Calculated properties

Task: estimate the r2SCAN with spin–orbit coupling result for SrLaCuTe$_3$ (#62).
Answer: r2SCAN band gap with spin-orbit coupling 0.90 eV

Q: What does r2SCAN with spin–orbit coupling give for KCuSc$_2$S$_4$ (#63)?
A: The r2SCAN band gap with spin-orbit coupling is 0.90 eV.

Q: What does r2SCAN with spin–orbit coupling give for C$_{16}$H$_{18}$OS (#2)?
A: The r2SCAN band gap with spin-orbit coupling is 3.92 eV.

Q: What does r2SCAN with spin–orbit coupling give for Rb$_2$Y$_2$ZrS$_6$ (#12)?
A: The r2SCAN band gap with spin-orbit coupling is 2.25 eV.

Q: What does r2SCAN with spin–orbit coupling give for YP$_7$ (#14)?
A: The r2SCAN band gap with spin-orbit coupling is 0.77 eV.

Task: estimate the r2SCAN with spin–orbit coupling result for Rb2PtH4 (P42/mnm).
Answer: r2SCAN band gap with spin-orbit coupling 3.30 eV

Task: estimate the r2SCAN with spin–orbit coupling result for C$_{20}$H$_{24}$F$_6$N$_6$O$_2$Si (#2).
Answer: r2SCAN band gap with spin-orbit coupling 2.94 eV

Q: What does r2SCAN with spin–orbit coupling give for AgCdScCl₆ (P-31c)?
A: The r2SCAN band gap with spin-orbit coupling is 3.11 eV.

Task: estimate the r2SCAN with spin–orbit coupling result for Cs$_3$OCl (#62).
Answer: r2SCAN band gap with spin-orbit coupling 2.39 eV

Q: What does r2SCAN with spin–orbit coupling give for KCO$_2$N$_3$ (#14)?
A: The r2SCAN band gap with spin-orbit coupling is 3.72 eV.

Q: What does r2SCAN with spin–orbit coupling give for B2 CaO?
A: The r2SCAN band gap with spin-orbit coupling is 3.28 eV.
When CaO (Fm-3m) is measured, the band gap is 7.0 eV.

Task: estimate the r2SCAN with spin–orbit coupling result for Rb$_2$PdF$_6$ (#186).
Answer: r2SCAN band gap with spin-orbit coupling 2.79 eV